With r2SCAN+rVV10, we obtain for a single Hf adatom on Al(110) (remark: this method missed its lab check on metal adatoms; one such structure, met by chance) an adsorption energy from the isolated gas-phase atom, surface-incorporated or rearranged configuration of -6.988 eV.